LAK with a full core hole on r²SCAN geometries run on amorphous phase of InGaZnO4 (3 K/ps quench), O atom (neighbours Ga at 1.80 Å (which has 4 O), Zn at 1.92 Å (4 O), In at 2.09 Å (6 O)), sample 2, generated by quenching, no defect introduced, smeared by 1 eV, energy axis anchored to the peak position measured for ZnO (remark: not checked against measurements; a learned potential made the glass) finished: oxygen K-edge photoabsorption cross section at peak 1 of 4 = 0.89 Mb, oxygen K-edge photoabsorption cross section at peak 2 of 4 = 0.83 Mb, O K-edge XAS peak height (absolute cross section, 3rd of 4 peaks) = 0.91 Mb, O K-edge absorption cross section at the 4th of 4 peaks = 0.43 Mb
r²SCAN with HSE06 band edges run on quartz (silicon dioxide) (P3_221), sulfur at the oxygen position (S(O)) (remark: a charge may not be stable; the carriers may be the host's own) finished: lowest stable charge state = -2 e